Calculated properties

(001) Ni2GeSi surface (Pmn21), Ge termination above Ni
functional: r2SCAN
work function: 4.60 eV

Sr3Ga2O6 (I4/mmm), F(O) center, 8g position, fractional coordinates 0, 0.5, 0.08, growth environment where the defect forms most readily
functional: r²SCAN with HSE06 band edges
formation energy with Fermi level at valence band top (charge +1): -1.51 eV
formation energy with Fermi level at valence band top (charge 0): 1.31 eV

Hg2PBrCl (C2/m), Vac(Br) center, in equilibrium with the host's decomposition products
functional: r²SCAN+rVV10 with HSE06 band edges
formation energy with Fermi level at valence band top (charge +1): -1.05 eV
formation energy with Fermi level at valence band top (charge -1): 2.49 eV

(101) ZrFe2Si2 surface (I4/mmm), Si termination above Fe
functional: r2SCAN
outer atoms move out from slab middle (Si): -0.06 Å

(101) HoRh2Si2 surface (I4/mmm), half a layer of Ho termination above Rh
functional: r2SCAN
tensile surface stress averaged over directions: 0.3 N/m

C12H12O6P2Pb (C2/c)
functional: r²SCAN+rVV10
layer electron affinity: 1.17 eV
layer thickness between outermost nuclei: 15.02 Å
layer spacing in the crystal: 15.33 Å
shortest contact between layers: 2.31 Å

wurtzite ZnS (P63mc), Cl(S) center, at the defect's most favorable μ limit
functional: r²SCAN with HSE06 band edges
formation energy with Fermi level in mid gap: 0.33 eV

(100) Be2TeSe surface (P-4m2), BeTe termination above BeSe, from the bulk band edges
functional: r2SCAN
ionization energy: 5.72 eV